DFT results

SnS2, freestanding sheet, two layers, parallel, S over a deeper S / SevenNet-l3i5+D3(BJ) (machine-learned potential) / bilayer E_bind per unit area: 0.337 J m⁻²